Simulation summary

formula & space group & case & functional & harmonic average of the effective mass of holes over crystal directions [m_0] \\
\hline
ordered CaZr$_{0.5}$Ti$_{0.5}$O$_{3}$ & #225 & cell parameters taken from Sr$_{2}$ZrTiO$_{6}$ & LAK & 1.311 \\